DFT results

Compound, System, Theory, Remark, Ionization potential [eV]
W2MoS6, 2D sheet, HSE06@PBE, -, 5.96
InSe, 2D sheet, r2SCAN meta-GGA, -, 6.22
AlBSb2, 2D sheet, HSE06 hybrid DFT, -, 5.15
HfZr3S8, 2D sheet, AM05, -, 6.29
P2Se3, "sheet, +1% uniaxial strain in its plane, at right angles to a shortest lattice vector", DFT (PBE), "doubtful: the k-points may have missed a band edge, or a crossing of bands", 5.36
WS2, sheet, DFT (PBEsol), -, 5.71
AsSbSeTe2, 2D sheet, WC, -, 5.00
Sn2GeS6, 2D sheet, DFT (PBE), -, 6.69